Calculated properties

r2SCAN gives Ti3Nb2V2 in C2/m a DOS within ~0.2 eV of EF of 1.402 states/eV per atom. PBEsol predicts that Ca3Ga4Si2 in C2/m (+2% uniaxial strain along [100], other dimensions held) has a DOS within ~0.2 eV of EF of 0.303 states/eV per atom, an elastic strain energy of 2.215 meV/atom and an applied uniaxial stress (σ > 0 for tension) of 1.825 GPa. SevenNet-l3i5 (machine-learned potential) gives Cu2ZnGeTe4 in Aem2 a volume of 28.3 Å^3/atom. LAK gives CIN in Pmmn (under 1.5 GPa) an effective mass of electrons of 0.82 m_0. rVV10 gives CTe2 in P42/mnm a volume of 35.1 Å^3/atom. HSE06+D3 gives gamma-InSe in R3m (under biaxial strain of -1.2% in the (10-10) plane) a (10-10) out-of-plane strain of 0.561 %. HSE06 gives Ag3Pd5 in C2/m (C2/m order with 54% unlike pairs) (remark: doubtful: it includes the strain energy of another functional's geometry) a relative energy E_rel (reference: Imm2 ordering) of 0.166 meV/atom. MACE-MPA-0 (machine-learned potential) gives Fe4Ga5Si3 in C2 a volume of 15.3 Å^3/atom. r2SCAN predicts that Ta2MnPd9 in P4/mmm has a DOS within ~0.4 eV of EF of 0.489 states/eV per atom, a spin polarisation near the Fermi level of 5.89 %, a G_Hill of 89.01 GPa, an aggregate Young's modulus Y (VRH) of 232.2 GPa, a second-order elastic constant C11 of 287.6 GPa and a second-order elastic constant C12 of 160.2 GPa. PBEsol predicts that MnCu4In in F-43m (tetrahedral magnetic structure) has a theoretical energy gap of 0.00 eV. HSE06 gives AgRbSn2O3 in R-3m a theoretical energy gap of 1.27 eV. GFN1-xTB (tight binding) gives Rh8Ni in I4/mmm a second-order elastic constant C44 of 61.69 GPa, a ν (Hill average) of 0.346, a vL (polycrystal) of 4.654 km/s, a polycrystalline transverse sound velocity of 2.256 km/s and a Debye characteristic temperature from elastic data of 312.9 K. B3LYP gives OCl2 in I41/amd (at 0.5 GPa) a theoretical direct band gap of 3.146 eV. HSE06 predicts that Lu3CuGeS7 in P63 has a volume of 19.8 Å^3/atom. rSCAN gives AlB2N2Sb in P3m1 a DOS within ~0.2 eV of EF of 0.144 states/eV per atom. PET-OMat-S (machine-learned potential) predicts that Ag4In3Sn3 in P3m1 has a G_Hill of 7.77 GPa, an aggregate Young's modulus Y (VRH) of 22.16 GPa, a second-order elastic constant C11 of 55.98 GPa, a second-order elastic constant C12 of 51.32 GPa, a second-order elastic constant C13 of 38.88 GPa and a second-order elastic constant C33 of 80.89 GPa. OFR2 gives SnSiC2 in R3m a DOS within ~0.2 eV of EF of 0.220 states/eV per atom. PBEsol gives Fe3CoPd2Ni6 in P4mm (under biaxial strain of +1.5% in the (110) plane) a total magnetic moment per atom of 1.24 Bohr magnetons per atom. r2SCAN predicts that Ba8LaYC10 in P4 has a heat of formation of 1.07 eV per atom. evGW0@r²SCAN gives HgAlInSe2Te2 in C2 a theoretical direct band gap of 1.924 eV. PBEsol gives KCNS in Pbcm (remark: doubtful) a frequency of the lowest Γ-point optical mode (negative values denote imaginary frequencies) of 65.16 1/cm. PBEsol+SOC predicts that TiNbMoCo in Imm2 has a DOS within ~0.2 eV of EF of 1.176 states/eV per atom. TM gives NaInAs in C2/m (under biaxial strain of +0.5% in the (001) plane) a DOS within ~0.2 eV of EF of 0.078 states/eV per atom. SevenNet-l3i5 (machine-learned potential) gives TaCoAl in P-62m a G_Hill of 35.80 GPa, an aggregate Young's modulus Y (VRH) of 101.8 GPa, a second-order elastic constant C11 of 258.0 GPa, a second-order elastic constant C12 of 173.9 GPa, a second-order elastic constant C13 of 221.1 GPa and a second-order elastic constant C33 of 245.1 GPa.